Compound & Symmetry & System & Method & Result \\
\hline
Sc3Mn2Pd & P4/mmm, tetragonal & - & PBEsol & V/N 16.3 Å3/atom \\
WRu6Si5 & Cmmm, orthorhombic & - & HSEsol & V/N 12.6 Å3/atom \\
CuZnS2O8 & C2/m, monoclinic & +1.5% isotropic strain within the (001) plane & HSE06 & maximum local spin moment 0.819 μ_B; ΔE vs. the undeformed cell 2.712 meV atom⁻¹; mean in-plane stress (negative in compression) 2.503 GPa \\
thortveitite-type Y2Si2O7 & - & - & r2SCAN & ΔEf -3.51 eV per atom \\